{"compound": "cobalt(III) chloride (CoCl3)", "space_group": "P-31m, No. 162", "system": "2D form, 4 layers", "method": "rVV10", "computed energy band gap [eV]": 0.97}
{"compound": "ordered Cd0.2Hg0.8Se0.4Te0.6(11-20) surface", "space_group": "R3m, No. 160", "system": "9.0 Å film", "method": "DFT (r2SCAN)", "remark": "doubtful: the cells may differ in a second way, such as a distortion that only some of them made, so their differences needn't come from the stated change", "ionization potential [eV]": 5.36}
{"compound": "calcium hafnate (CaHfO3)", "space_group": "Imma, No. 74", "system": "neutral vacancy on the calcium sublattice, 30-atom cell, from the pure elements", "method": "DFT-PBEsol", "formation energy E_f [eV]": 9.30}
{"compound": "TaNb2Mo3", "space_group": "Cmmm", "system": "(010) surface, 6.9 Å film", "method": "HISS+SOC", "work function [eV]": 4.91}
{"compound": "TaNi2Au", "space_group": "Fmmm", "method": "PBEsol+DMFT", "maximum PM-phase persistent d-shell moment [μ_B]": 0.114, "largest instantaneous d-electron local moment [μ_B]": 1.028, "ratio of the quasiparticle effective mass to the band mass": 1.242}
{"compound": "cinnabar-type HgSe", "space_group": "P3221", "system": "Re substituting for Hg, 1 in 12", "method": "DFT-PBEsol", "substitution energy [eV]": 2.17}
{"compound": "In2ZnNiRh4", "space_group": "P4/mmm, No. 123", "system": "silver on the zinc site, 1 in 4", "method": "DFT (r2SCAN)", "mean density of states in a window of roughly ±0.4 eV centred on EF [states/eV per atom]": 0.524, "DOS spin polarization near EF [%]": -45.91, "total spin moment per cell [μ_B]": 9.337, "maximum spin magnetic moment on a single atom [μ_B]": 1.160}
{"compound": "Cs5F4Cl(110) surface", "space_group": "C2/m, No. 12", "system": "8.1 Å film", "method": "HISS", "computed energy band gap [eV]": 6.09}
{"compound": "Zn2MgRb2Se4", "space_group": "C2/m, No. 12", "system": "copper on the magnesium site, 1 in 4", "method": "r2SCAN+rVV10", "remark": "doubtful: it includes the strain energy of another functional's geometry", "substitution energy [eV]": 3.03}
{"compound": "Y2SrF8(001) surface", "space_group": "C2, No. 5", "system": "5.1 Å film", "method": "DFT (LDA)", "electron affinity χ [eV]": 1.97}
{"compound": "AlCaAsO", "space_group": "P6_3mc, No. 186", "method": "DFT (LDA)", "remark": "doubtful: it includes the strain energy of another functional's geometry", "formation energy per atom [eV per atom]": -2.01}
{"compound": "GeSbTe3", "system": "2D form", "method": "hybrid DFT (HSE06)", "mean density of states in a window of roughly ±0.4 eV centred on EF [states/eV per atom]": 0.414}
{"compound": "Hf2Te3", "space_group": "R-3, No. 148", "method": "DFT-PBEsol", "mean atomic volume [Å3/atom]": 26.7}
{"compound": "VScAsPO8", "space_group": "Cm, No. 8", "method": "DFT-PBEsol", "magnetic moment per atom [Bohr magnetons per atom]": 0.17}
{"compound": "In2S3", "space_group": "Cc", "method": "DFT-PBEsol", "median optical excitation energy [eV]": 5.243}
{"compound": "AlSiTe", "space_group": "R-3m, No. 166", "system": "2D form, 1 layer", "method": "r2SCAN+rVV10", "formation energy per atom [eV per atom]": -0.26}